First-principles data

DFT-LDA run on SbAsO3, neutral Sb vacancy in a sheet, 30-atom cell (remark: doubtful) finished: ionization energy = 6.49 eV
GGA-PBEsol run on IrNiGe2Si2 (No. 166), bismuth on the germanium site, 1 in every 8 substituted finished: density of states within about 0.4 eV of the Fermi level = 0.320 states/eV per atom
HSE run on BaLa5Sb6(0 1 0) slab (No. 12), 6.9 Å thick film (remark: doubtful: it includes the strain energy of another functional's geometry) finished: surface energy = 1.05 J/m2
GGA-PBEsol run on ordered ZrMoSi0.5Ge0.5 (No. 11) finished: density of states within about 0.4 eV of the Fermi level = 0.476 states/eV per atom, shear modulus (Hill average) = 101.1 GPa, Young's modulus (Hill average) = 257.1 GPa, highest zone-centre vibration of the computed cell = 396.3 cm⁻¹, energy of mixing from ZrMoSi and ZrMoGe in the Pnma structure = -0.983 meV/atom, Poisson's ratio (Hill average) = 0.271
r²SCAN run on ZrSi2 (Cmcm) finished: density of states within about 0.2 eV of the Fermi level = 0.233 states/eV per atom
optB86b-vdW run on Ag4Pd2InSb (No. 71) (remark: doubtful: it includes the strain energy of another functional's geometry) finished: energy of formation = -0.11 eV/atom
DFT-LDA run on CoNi2Cu(1 0 0) slab (No. 139), 7.0 Å thick film finished: work function = 5.00 eV
GGA-PBEsol run on IrRh2Zn (No. 139) finished: density of states within about 0.2 eV of the Fermi level = 0.739 states/eV per atom, mean Fermi velocity = 3.577 10⁵ m/s
r2SCAN+rVV10 run on RuI3 (R-3), sheet, 5 layers finished: mean distance to the nearest neighbour = 2.665 Å, height between the outermost atoms = 27.97 Å, mean spacing of the layers = 6.231 Å
r²SCAN run on UCoAs2(1 0 0) slab (No. 129), 3.9 Å thick film finished: density of states within about 0.2 eV of the Fermi level = 0.984 states/eV per atom, spin polarisation near the Fermi level = 41.30 %, largest spin moment on one atom = 1.799 μB
HSE run on InSiTe3, phosphorus on the silicon site in a sheet, 1 in every 6 substituted finished: computed widest gap near the Fermi level = 1.265 eV, computed gap between filled and empty levels = 0.000 eV
MACE-MPA-0 (machine-learned potential) run on Co5GaB2 (Immm) finished: energy of formation = -0.20 eV/atom
DFT-LDA run on CN (Pnnm), Se substituting for N, 1 in 32 finished: net spin moment of the cell = 1 μB, largest spin moment on one atom = 0.608 μB
SevenNet-0 (machine-learned potential) run on Mg5Pd6Sn(0 0 1) slab (No. 10), 6.6 Å thick film (remark: doubtful) finished: surface energy = 1.16 J/m2
r2SCAN+SOC run on YCuP(11-20) slab (No. 187), 9.7 Å thick film finished: work function = 3.68 eV
r2SCAN+SOC run on NiCu2Al (No. 123), indium on the aluminum site, 1 in every 8 substituted finished: density of states within about 0.4 eV of the Fermi level = 0.410 states/eV per atom